Computed values

## Pb3CdSe2Te2 (#160)
PET-MAD-S 1.6 (machine-learned potential) results
C44: 22.31 GPa
polycrystalline Poisson's ratio ν (Hill average): 0.333
polycrystalline longitudinal sound velocity: 2.907 km s⁻¹
speed of sound (shear waves, polycrystal): 1.456 km s⁻¹
elastic Debye temperature θ_D: 155.6 K

## Zr3Sc3Ru2Rh4 (#139)
MACE-MPA-0 (machine-learned potential) results
C44: 54.48 GPa
polycrystalline Poisson's ratio ν (Hill average): 0.329
polycrystalline longitudinal sound velocity: 5.325 km s⁻¹
speed of sound (shear waves, polycrystal): 2.688 km s⁻¹
elastic Debye temperature θ_D: 347.1 K

## Ti2PtIrCu2Al2 (#115)
PBEsol results
C44: 92.17 GPa
polycrystalline Poisson's ratio ν (Hill average): 0.384
polycrystalline longitudinal sound velocity: 5.032 km s⁻¹
speed of sound (shear waves, polycrystal): 2.188 km s⁻¹
elastic Debye temperature θ_D: 305.7 K

## Mn3HgSe2Te2 (#156)
PET-OMat-S (machine-learned potential) results
remark: not the ground state
C44: 10.67 GPa
polycrystalline Poisson's ratio ν (Hill average): 0.354
polycrystalline longitudinal sound velocity: 3.149 km s⁻¹
speed of sound (shear waves, polycrystal): 1.496 km s⁻¹
elastic Debye temperature θ_D: 161.3 K

## SrAg2Y (#225)
HSE06 results
C44: 19.11 GPa
polycrystalline Poisson's ratio ν (Hill average): 0.307
polycrystalline longitudinal sound velocity: 3.403 km s⁻¹
speed of sound (shear waves, polycrystal): 1.796 km s⁻¹
elastic Debye temperature θ_D: 199.6 K

## TaNiSi (F-43m)
PBEsol results
C44: 81.00 GPa
direction-averaged Drude plasma frequency: 4.727 eV
(ρλ)_avg over directions: 9.183 10⁻¹⁶ Ω m²
polycrystalline Poisson's ratio ν (Hill average): 0.327
polycrystalline longitudinal sound velocity: 5.535 km s⁻¹
speed of sound (shear waves, polycrystal): 2.807 km s⁻¹

## YLiO2 (#166)
LDA results
C44: -2.13 GPa

## YPt3B (#99)
PET-OMAD-S (machine-learned potential) results
C44: 49.03 GPa
polycrystalline Poisson's ratio ν (Hill average): 0.359
polycrystalline longitudinal sound velocity: 4.274 km s⁻¹
speed of sound (shear waves, polycrystal): 2.003 km s⁻¹
elastic Debye temperature θ_D: 269.4 K

## CsIBr2 (P63/mmc)
rev-vdW-DF2 results
C44: -0.98 GPa

## TiTa2Si2 (P4/mbm)
PET-MAD-S 1.6 (machine-learned potential) results
C44: 127.9 GPa
polycrystalline Poisson's ratio ν (Hill average): 0.199
polycrystalline longitudinal sound velocity: 5.791 km s⁻¹
speed of sound (shear waves, polycrystal): 3.551 km s⁻¹
elastic Debye temperature θ_D: 470.1 K

## K2AgF5 (#123)
PET-MAD-S 1.6 (machine-learned potential) results
C44: 0.56 GPa
highest Gamma-point phonon wavenumber of the calculated cell: 548.6 cm^-1
polycrystalline Poisson's ratio ν (Hill average): 0.414
polycrystalline longitudinal sound velocity: 3.013 km s⁻¹
speed of sound (shear waves, polycrystal): 1.151 km s⁻¹
elastic Debye temperature θ_D: 148.8 K

## ZrZnBi (#139)
PET-OMat-S (machine-learned potential) results
C44: 33.97 GPa
polycrystalline Poisson's ratio ν (Hill average): 0.318
polycrystalline longitudinal sound velocity: 3.299 km s⁻¹
speed of sound (shear waves, polycrystal): 1.705 km s⁻¹
elastic Debye temperature θ_D: 199.4 K

## TiTa2Mo6 (#162)
PBEsol results
C44: 105.9 GPa
polycrystalline Poisson's ratio ν (Hill average): 0.333
polycrystalline longitudinal sound velocity: 5.633 km s⁻¹
speed of sound (shear waves, polycrystal): 2.819 km s⁻¹
elastic Debye temperature θ_D: 375.4 K

## Li2BaAsP (#107)
PET-OMat-S (machine-learned potential) results
C44: 28.67 GPa
polycrystalline Poisson's ratio ν (Hill average): 0.212
polycrystalline longitudinal sound velocity: 4.687 km s⁻¹
speed of sound (shear waves, polycrystal): 2.834 km s⁻¹
elastic Debye temperature θ_D: 335.5 K

## Zr2InSn (#123)
PET-OMAD-S (machine-learned potential) results
C44: 64.78 GPa
polycrystalline Poisson's ratio ν (Hill average): 0.340
polycrystalline longitudinal sound velocity: 4.321 km s⁻¹
speed of sound (shear waves, polycrystal): 2.128 km s⁻¹
elastic Debye temperature θ_D: 256.9 K

## Sr2LuAgF8 (#139)
PET-MAD-S 1.6+D3(BJ) (machine-learned potential) results
C44: 35.29 GPa
polycrystalline Poisson's ratio ν (Hill average): 0.305
polycrystalline longitudinal sound velocity: 4.825 km s⁻¹
speed of sound (shear waves, polycrystal): 2.557 km s⁻¹
elastic Debye temperature θ_D: 346.8 K

## V2MoRu (#123)
PET-OMAD-S (machine-learned potential) results
C44: 86.03 GPa
polycrystalline Poisson's ratio ν (Hill average): 0.309
polycrystalline longitudinal sound velocity: 6.406 km s⁻¹
speed of sound (shear waves, polycrystal): 3.368 km s⁻¹
elastic Debye temperature θ_D: 470.9 K

## Ti4GaPb (#187)
PET-MAD-S 1.6 (machine-learned potential) results
C44: 44.72 GPa
polycrystalline Poisson's ratio ν (Hill average): 0.297
polycrystalline longitudinal sound velocity: 4.880 km s⁻¹
speed of sound (shear waves, polycrystal): 2.621 km s⁻¹
elastic Debye temperature θ_D: 334.8 K

## Al5As4Sb (R3m)
PET-OMAD-S (machine-learned potential) results
C44: 30.26 GPa
polycrystalline Poisson's ratio ν (Hill average): 0.273
empirically predicted hardness H_V: 5.032 GPa
polycrystalline longitudinal sound velocity: 5.267 km s⁻¹
speed of sound (shear waves, polycrystal): 2.945 km s⁻¹
elastic Debye temperature θ_D: 338.2 K

## Ca2NiAuN (P4/mmm)
HSE06 results
C44: 35.09 GPa
polycrystalline Poisson's ratio ν (Hill average): 0.275
polycrystalline longitudinal sound velocity: 4.576 km s⁻¹
speed of sound (shear waves, polycrystal): 2.549 km s⁻¹
elastic Debye temperature θ_D: 321.6 K

## InGaS2 (#156)
PET-OMat-S+D3(BJ) (machine-learned potential) results
C44: 9.49 GPa
polycrystalline Poisson's ratio ν (Hill average): 0.253

## Pt5Pd3 (#166)
EAM (force field) results
C44: 57.43 GPa
polycrystalline Poisson's ratio ν (Hill average): 0.392
polycrystalline longitudinal sound velocity: 4.486 km s⁻¹
speed of sound (shear waves, polycrystal): 1.895 km s⁻¹
elastic Debye temperature θ_D: 259.7 K

## CaAg3Si2 (#191)
PET-OMat-S (machine-learned potential) results
C44: 16.02 GPa
polycrystalline Poisson's ratio ν (Hill average): 0.354
polycrystalline longitudinal sound velocity: 4.259 km s⁻¹
speed of sound (shear waves, polycrystal): 2.023 km s⁻¹
elastic Debye temperature θ_D: 250.3 K

## W2IrCu (#139)
HSE06 results
C44: 140.4 GPa